Calculations on the (110) surface of CoFe (Pm-3m) (5.9 Å film) with LDA yield a surface energy γ of 2.85 J/m2. With HSE06, we obtain for neutral Va_O (next to 1 Al and 1 Fe) in tetragonal Sr2FeAlO6 (P4/mmm) (40-atom cell, from the pure elements) (remark: doubtful: it includes the strain energy of another functional's geometry) a defect formation energy of -0.48 eV. Calculations on RhNiCu2 (R-3m) with HSE06 yield a total magnetic moment per atom of 0.35 μB per atom. Calculations on the (10-10) surface of Hf3RhCo2Al3 (P-62m) (17.8 Å film) with MGGAC yield an electronic DOS in a window of about ±0.2 eV centered on the Fermi energy of 0.647 states/eV per atom. With PET-OMAD-S (machine-learned potential), we obtain for LaPt2Zn2 (I4/mmm) a K_0 of 110 GPa. With PBEsol, we obtain for a (110)-oriented surface of tetragonal ScHfCoZn (P4mm) (6.7 Å film) a surface energy γ of 1.69 J/m2. With HISS, we obtain for hexagonal elemental erbium (P63/mmc) a computed E_g of 0.00 eV. As measured, Er (P63/mmc) has a band gap of 0 eV (a metal, no gap). Calculations on a (010)-oriented surface of monoclinic TaW4Mo (P21/m) (8.9 Å film) with r²SCAN yield a WF of 4.76 eV. Calculations on neutral Va_In (site 1 of 4) in orthorhombic IrIn5 (Pmma) (24-atom cell, In-rich) with PBEsol yield a defect formation energy of 1.21 eV. With HSE06, we obtain for Zn substituting for Ga (site 2 of 2) in In2Ga2P3Sb (P1) (1 in 8) (remark: doubtful) a net μ_spin per cell of 0.000 Bohr magnetons and a largest atomic spin magnetic moment of 0.000 Bohr magnetons. With r²SCAN+rVV10, we obtain for a (100)-oriented surface of tetragonal Ti4Nb4Zn (I4/mmm) (9.4 Å film) a WF of 3.66 eV. With r²SCAN, we obtain for Ca_Ga (site 2 of 2) in monoclinic SrGa4O7 (C2/c) (1 in 8) a net μ_spin per cell of 1 Bohr magnetons and a largest atomic spin magnetic moment of 0.641 Bohr magnetons. With LDA, we obtain for Te_Se (site 3 of 7) in rhombohedral Cd5Zn2Se7 (R3m) (1 in 21) (remark: doubtful: it includes the strain energy of another functional's geometry) a substitution energy of 0.29 eV. With PBEsol, we obtain for Al_Si (next to 1 Ir, 7 Nb and 1 Si) in monoclinic Nb2IrSi2 (C2/m) (1 in 12) a substitution energy of 0.87 eV. With LDA, we obtain for Sb_In (site 2 of 2) in rhombohedral ordered In0.75Al0.25As (R-3m) (1 in 12) an electronic DOS in a window of about ±0.4 eV centered on the Fermi energy of 0.472 states/eV per atom. Calculations on orthorhombic Ti6Co5Ir (Immm) with r²SCAN yield a mean atomic volume of 13.7 Å³ per atom. Calculations on a (010)-oriented surface of orthorhombic Al2VO5 (Cmcm) (9.3 Å film) with r²SCAN yield a total magnetic moment per atom of 0.12 μB per atom. With HSE06, we obtain for neutral Va_Mo (14-fold site) in trigonal Hf5Mo5Ge6 (P321) (32-atom cell) an electronic DOS in a window of about ±0.4 eV centered on the Fermi energy of 0.452 states/eV per atom. Calculations on a (101) film of AuCu8 (about 10 Å thick ({311} on the underlying cubic axes), with Ag for the outermost Cu) with HSE06 yield a computed E_g of 0.00 eV. Calculations on Cl substituting for S (site 3 of 3) in Zn6S5Te (R3) (1 in 20) with PBEsol yield a substitution energy of 1.56 eV. With BEEF-vdW, we obtain for P_Se (4-fold site) in Chevrel-phase LaMo6Se8 (1 in 16) an electronic DOS in a window of about ±0.4 eV centered on the Fermi energy of 0.385 states/eV per atom. With PBEsol, we obtain for monoclinic Ca3Pd2As4 (C2/m) (remark: doubtful) an electronic DOS in a window of about ±0.4 eV centered on the Fermi energy of 0.334 states/eV per atom. Calculations on Cd_In (3-fold site) in rhombohedral diindium sulfide (R-3m) (1 in 16) with MS0 (remark: doubtful: it includes the strain energy of another functional's geometry) yield a substitution energy of -0.16 eV. Calculations on monoclinic Mg2CdSc6In3 (C2/m) with HSE06 yield a heat of formation of -0.38 eV/atom.